Simulation summary

At the LDA level, Cs<sub>2</sub>GeBrCl<sub>4</sub>I in I4mm (remark: doubtful: it includes the strain energy of another functional's geometry) shows an excess enthalpy over a mechanical mixture of I4mm Cs<sub>2</sub>GeCl<sub>5</sub>I and I4mm Cs<sub>2</sub>GeBr<sub>5</sub>I of -0.732 meV atom⁻¹.